Computed values

1. τ-MnAl (space group P4/mmm): r2SCAN signed spin polarisation of the current (majority +, minority −) 0.00 %, smallest principal plasma frequency 3.30 eV, ω_p (maximum over directions) 5.44 eV, electron mean free path–resistivity product λρ_0 15.3 10⁻¹⁶ Ω m², product of bulk resistivity and mean free path along the most favourable axis 9.4 10⁻¹⁶ Ω m², (ρλ)_max (worst axis) 22.3 10⁻¹⁶ Ω m²
2. MoIr3 (space group P63/mmc): r2SCAN signed spin polarisation of the current (majority +, minority −) 0.00 %, smallest principal plasma frequency 5.50 eV, ω_p (maximum over directions) 5.80 eV, electron mean free path–resistivity product λρ_0 9.1 10⁻¹⁶ Ω m², product of bulk resistivity and mean free path along the most favourable axis 8.4 10⁻¹⁶ Ω m², (ρλ)_max (worst axis) 9.6 10⁻¹⁶ Ω m²
3. Mn2Co3Si (space group P-3m1): r2SCAN signed spin polarisation of the current (majority +, minority −) 100 %, smallest principal plasma frequency 2.91 eV, ω_p (maximum over directions) 3.07 eV, electron mean free path–resistivity product λρ_0 19.0 10⁻¹⁶ Ω m², product of bulk resistivity and mean free path along the most favourable axis 17.9 10⁻¹⁶ Ω m², (ρλ)_max (worst axis) 19.6 10⁻¹⁶ Ω m²
4. L12 uranium trialuminide: r2SCAN signed spin polarisation of the current (majority +, minority −) 0.00 %, smallest principal plasma frequency 4.83 eV, ω_p (maximum over directions) 4.83 eV, electron mean free path–resistivity product λρ_0 13.7 10⁻¹⁶ Ω m², product of bulk resistivity and mean free path along the most favourable axis 13.7 10⁻¹⁶ Ω m², (ρλ)_max (worst axis) 13.7 10⁻¹⁶ Ω m²